At the RPBE level, Ta diffusion along the coincidence interface between Rh (111) and the O-terminated (0001) face of α-quartz SiO2 (13:4 supercell match, relative rotation 13.9°, with the strain (-1.5% and -1.5%) applied to SiO2) (remark: the same calculation in r2SCAN missed its lab check; an idealized interface) shows a Ta–V pair migration energy along [-101] (Rh sites) of 2.57 eV and a Ta–V pair migration energy along [1-21] (Rh sites) of 2.57 eV.